DFT results

- Y3Cu4Zn2 (C2/m, no. 12): r2SCAN meta-GGA plasma frequency 4.80 eV, r.m.s. Fermi speed 4.69 ×10⁵ m/s, ρ·λ 11.3 ×10⁻¹⁶ Ω m², plasma frequency along the direction where it is lowest 4.14 eV, largest intraband plasma frequency 5.39 eV, resistivity–mean free path product along the best axis 9.61 ×10⁻¹⁶ Ω m²
- MnNb3Se6 (P6_322, no. 182): r2SCAN meta-GGA plasma frequency 2.02 eV, r.m.s. Fermi speed 3.02 ×10⁵ m/s, ρ·λ 37.4 ×10⁻¹⁶ Ω m², plasma frequency along the direction where it is lowest 0.91 eV, largest intraband plasma frequency 2.38 eV, resistivity–mean free path product along the best axis 26.6 ×10⁻¹⁶ Ω m²